Within PET-MAD-S 1.6 (machine-learned potential), AgCuAl3 (P3m1, no. 156) is found to have a shear modulus (Hill average) of 34.50 GPa, a Young's modulus (Hill average) of 92.60 GPa, an elastic constant C11 of 168.0 GPa, an elastic constant C12 of 77.06 GPa, an elastic constant C13 of 60.14 GPa and an elastic constant C33 of 152.1 GPa.
Within PBE+D3(BJ), Sc substituting for V in MoVS3Se (P3m1) (1 in 4) is found to have a substitution energy of -0.25 eV.